First-principles data

* hcp cobalt metal [P63/mmc], hafnium at a substitutional site (Hf_{Co}), 1 in 36: TM (remark: doubtful: it includes the strain energy of another functional's geometry) ΔE_sub 0.19 eV
* Ta2NbB4 [P1]: DFT-r2SCAN calculated band gap E_g 0.00 eV